Simulation summary

## Zr6MnSn2 (P-62m), neutral Zr-on-Sn antisite, 27-atom cell, from the pure elements
hybrid DFT (HSE06) results
remark: doubtful: it includes the strain energy of another functional's geometry
defect formation enthalpy ΔH_f: 2.05 eV

## Sr3SiS (Imma, no. 74)
DFT (r2SCAN) results
cell volume per atom: 34.3 Å3/atom